Simulation summary

| crystal | symmetry | system | method | result |
|---|---|---|---|---|
| BaCa7Pb16 | No. 6 | - | HSE06 | electronic DOS in a window of about ±0.4 eV centered on the Fermi energy 0.374 states/eV per atom |
| CdHg2S3 | No. 119 | (100) slab, slab thickness = 4.1 Å | HISS+SOC | conduction band minimum below the vacuum level 3.82 eV |
| KHBr2 | No. 194 | neutral vacancy on the Br sublattice (V_Br), 32-atom supercell | HISS | calculated largest eigenvalue gap in the neighborhood of the Fermi level 3.888 eV; calculated HOMO-LUMO gap 3.888 eV; total spin magnetic moment of the cell 1 Bohr magnetons; maximum site-projected spin moment 0.677 Bohr magnetons |
| Au14ZnIn | P4/mmm | neutral In interstitial, 32-atom cell | r2SCAN | max. displacement of host atoms 1.884 angstrom |